| compound | symmetry | case | theory | remark | result |
|---|---|---|---|---|---|
| polar orthorhombic (Pca21) Hf0.5Zr0.5O2 with V on 6.25% of the cation sites and N on 3.12% of the anion sites | - | stress-free, one quasi-random Hf15Zr15V2O62N2 cell, uniform polarization reversal through the tetragonal structure | DFT (LDA) | not checked against measurements | switching barrier 60.7 meV per formula unit; energy of the reversed state relative to the start, with the dopants left in place 11.1 meV per formula unit; spontaneous polarization (half the charge switched along c) 53.9 μC/cm² |
| the reaction BBB* → B2* + B* on Rh(111) | - | - | harmonic transition-state theory on r2SCAN+rVV10//rev-vdW-DF2 | the same calculation in rev-vdW-DF2 missed its lab check on barriers; the slab's lower magnetic state isn't used | log10 of the forward rate constant in s⁻¹ (200 °C) 6.6; log10 of the forward rate constant in s⁻¹ (300 °C) 7.7; log10 of the forward rate constant in s⁻¹ (400 °C) 8.5; log10 of the backward rate constant in s⁻¹ (300 °C, per site at unit coverages) 7.9 |
| cubic Li2RhAl | F-43m | structure optimized with r2SCAN | PBEsol + Boltzmann transport with a constant mean free path | not checked against measurements | transverse orbital magnetoresistance Δρ/ρ (averaged over three axes, with field times mean free path at 100 T nm) 0.66 %; transverse orbital magnetoresistance Δρ/ρ (averaged over three axes, with field times mean free path at 1000 T nm) 22 %; longitudinal orbital magnetoresistance Δρ/ρ (averaged over three axes, with field times mean free path at 100 T nm) 0.22 %; longitudinal orbital magnetoresistance Δρ/ρ (averaged over three axes, with field times mean free path at 1000 T nm) 5.2 % |
| elementary step H2O* + Cl* → HCl* + OH* on Al/Rh-terminated RhAl(110) | - | - | harmonic transition-state theory on r2SCAN+rVV10//rev-vdW-DF2 | the same calculation in rev-vdW-DF2 missed its lab check on barriers | log10 of the forward rate constant in s⁻¹ (200 °C, per site at unit coverages) 2.8; log10 of the forward rate constant in s⁻¹ (300 °C, per site at unit coverages) 4.7; log10 of the forward rate constant in s⁻¹ (400 °C, per site at unit coverages) 6.1; log10 of the backward rate constant in s⁻¹ (300 °C, per site at unit coverages) 11.8 |
| gas-phase dissociative electron attachment e⁻ + SnH3(NEt2) → SnH2(NEt2)⁻ + H | - | - | r2SCAN-D4//ωB97X-D3(BJ) | not checked against measurements | thermochemical threshold energy at 0 K 1.04 eV |
| Ti2CN | I41/amd | H trapped at a vacancy of N, H next to 6 Ti, including the vacancy's formation, H taken from H2 gas, removed N referred to the pure element | DFT-r2SCAN | not checked against measurements | solution energy (without zero-point energy) 2.43 eV; solution energy (with zero-point energy) 2.45 eV |
| θ-Al2O3 | C2/m | Mg_{Al}–H_{i} center, lowest-energy configuration for each charge state | DFT-HSE06 | the supercell may bias an open shell's anisotropy; not checked against measurements | transition level above the valence band top at a hydrostatic volume change of -1.5% (+1/0) 0.151 eV; transition level above the valence band top at a hydrostatic volume change of +1.5% (+1/0) 0.197 eV; transition level above the valence band top at -2% biaxial strain in the (001) plane (+1/0) 0.146 eV; transition level above the valence band top at +2% biaxial strain in the (001) plane (+1/0) 0.203 eV; transition level above the valence band top at -1% strain under uniaxial stress along [100] (+1/0) 0.172 eV; transition level above the valence band top at +1% strain under uniaxial stress along [100] (+1/0) 0.175 eV |
| the aqueous cleavage of the Si-N bond of Si(NH2)2F-NHSiH3 (a cluster model of silicon nitride) by F⁻ | - | 2 further explicit waters, etchant at 1 mol/L, associative path | ωB97M-V/C-PCM//B3LYP-D4 | this method missed its lab check; the change with temperature is unreliable; ωB97M-V's Si-N barriers are far below those from measured etch rates | log10 of the Eyring rate per bond in s⁻¹ (80 °C, 1 mol/L of etchant) 2.0 |
| clean Mo(110) | - | inhibitor layer of methoxytrimethylsilane (bound by SiMe3(OMe) → SiC4H11O* + ½ H2), grafting density 0.7 molecules/nm², 1.54 nm² simulation cell | r2SCAN+rVV10 | - | work function 3.96 eV |
| Ge | Fd-3m | B on Ge's site at the extrinsic stacking fault on (111), charge -1 | HSE06 on r2SCAN geometries (VASP) | not checked against measurements | segregation energy (on the site nearest the fault plane, negative if bound) 0.021 eV; segregation energy (on the lowest site near the fault, negative if bound) 0.017 eV |
| acetic acid adsorbed on α-cristobalite SiO2(101) with 4.9 F per nm² | - | undissociated, 0.61 molecules/nm² | rev-vdW-DF2//r2SCAN+rVV10 | not checked against measurements | adsorption energy (negative if bound) -0.44 eV |
| a-InGaZnO4 cooled at a rate of 270 × 10¹² K/s | - | O atom (bonded to 1 In and 2 Ga; 3.79 Å from the defect) at interstitial H (charge +1; as a hydroxyl; nearest metals Zn at 2.2 Å, Ga at 2.4 Å, Zn at 2.6 Å, Zn at 2.7 Å and In at 2.7 Å) | DFT-r2SCAN | not checked against measurements; a learned potential made the glass; without the cell's charged background, about 0.2 eV higher per unit of positive charge; with the core hole its sign may differ | initial-state O 1s binding-energy shift (relative to its element's mean in the defect-free film) -0.34 eV; initial-state O 1s binding-energy shift (relative to the same atom without the defect) 0.04 eV |
| intermediate in the gas-phase ligand-exchange reaction MoO2Cl2 + BH3 → MoH(O)2Cl + BH2Cl | - | singlet, whose only reacting bonds are the old Mo-Cl and the new Mo-H, off the path | ωB97X-D3(BJ) | - | B-Cl distance (bond that the reaction forms) 4.28 Å; B-Cl Mayer bond order (bond that the reaction forms) 0.00 |
| amorphous In-Ga-Zn oxide (In:Ga:Zn = 1:2:1) | - | O atom (of a hydroxyl; neighbours Ga at 1.87 Å (which has 4 O), Zn at 1.98 Å (4 O); H at 0.987 Å; 0.99 Å from the defect) at interstitial H (charge +1; as a hydroxyl; nearest metals Zn at 2.4 Å, Ga at 2.4 Å, In at 2.4 Å, Ga at 2.8 Å and In at 2.8 Å) | LAK ΔSCF on r2SCAN geometries | a learned potential made the glass; without the cell's charged background, about 0.2 eV higher per unit of positive charge | core-level O 1s binding-energy shift (relative to its element's mean in the defect-free film) 1.54 eV |
| monoclinic (P21/c) Hf0.5Zr0.5O2 with Ba on 6.25% of the cation sites and Ta on 12.5% of the cation sites | - | stress-free, one quasi-random Hf13Zr13Ta4Ba2O64 cell | r2SCAN+rVV10 | not checked against measurements; the monoclinic phase is strongly distorted | mean optical permittivity 4.74 |
| a-SiC:H with 42 at.% H (modeled as Si40C44H60) | - | reaction Si-C + H2 → Si-H + H-C of one molecule with one Si-C bond, one representative bond, d(Si–C) = 1.88 Å, attacked Si bound to 1 H + 3 C, leaving C to 2 H + 2 Si, angles to the bond at C = 108°, 111°, 112° | PBE0-D3(BJ) on r2SCAN+rVV10 geometries | the same calculation in r2SCAN+rVV10 missed its lab check on reaction energies; the glass is a bond-switching model | reaction energy (from the free gas and the empty glass, negative if favourable) 0.22 eV |